[the study of doping limits (r2SCAN, against HSE06's band edges)] brownmillerite-type C2A: n-type doping limit below the conduction-band bottom = 0.64 eV, p-type doping limit above the valence-band top = 0.32 eV
[the study of doping limits (r2SCAN+rVV10, against HSE06's band edges)] TbCoSc₆I₁₂ (R3̄, rhombohedral): n-type doping limit below the conduction-band bottom = -0.261 eV
[the study of doping limits (r2SCAN+rVV10, against HSE06's band edges)] Si3As4 (P-43m): n-type doping limit below the conduction-band bottom = -0.871 eV, p-type doping limit above the valence-band top = -0.13 eV
[the study of doping limits (r2SCAN, against HSE06's band edges)] Ag2ZnGeTe4 (I-4): n-type doping limit below the conduction-band bottom = 0.21 eV, p-type doping limit above the valence-band top = -0.13 eV
[the study of doping limits (r2SCAN, against HSE06's band edges)] Ca₃C₃Cl₂ (Cmcm, orthorhombic): n-type doping limit below the conduction-band bottom = -0.65 eV, p-type doping limit above the valence-band top = 0.31 eV
[the study of doping limits (r2SCAN, against HSE06's band edges)] CuHg₂AlS₄ (I4̄, tetragonal): n-type doping limit below the conduction-band bottom = 0.109 eV, p-type doping limit above the valence-band top = 0.33 eV
[the study of doping limits (r2SCAN+rVV10, against HSE06's band edges)] ordered SnSe₀.₇₅S₀.₂₅ (Pmn2₁, orthorhombic): n-type doping limit below the conduction-band bottom = 0.325 eV, p-type doping limit above the valence-band top = -0.52 eV
[the study of doping limits (r2SCAN, against HSE06's band edges)] Ca₂MgO₃ (P3̄m1, trigonal): n-type doping limit below the conduction-band bottom = 0.53 eV, p-type doping limit above the valence-band top = 0.22 eV
[the study of doping limits (r2SCAN+rVV10, against HSE06's band edges)] PbBi₂Se₄ (R3̄m, rhombohedral): n-type doping limit below the conduction-band bottom = 0.02 eV, p-type doping limit above the valence-band top = 0.25 eV
[the study of doping limits (r2SCAN, against HSE06's band edges)] ordered Cd₀.₂₅Zn₀.₇₅O (P3m1, trigonal): n-type doping limit below the conduction-band bottom = -1.76 eV, p-type doping limit above the valence-band top = 0.33 eV, lower doping limit = -1.76 eV
[the study of doping limits (r2SCAN, against HSE06's band edges)] magnesium selenite (C2/c, monoclinic): n-type doping limit below the conduction-band bottom = 1.87 eV, p-type doping limit above the valence-band top = 0.94 eV
[the study of doping limits (r2SCAN, against HSE06's band edges)] anhydrite (anhydrous calcium sulfate): n-type doping limit below the conduction-band bottom = 2.52 eV, p-type doping limit above the valence-band top = 0.48 eV